Computed values

Calculations on the gas-phase oxygen transfer RuCl4 + N2O → RuOCl4 + N2 with PW6B95-D3(BJ)//ωB97X-D3(BJ) (remark: the same calculation in ωB97M-V missed its lab check on activation energies; a ground state's spin is unsure; spin-contaminated; a far lower saddle may exist) yield a ΔH‡ (298 K, singlet path, vs. separated reactants) of 160.4 kJ mol⁻¹.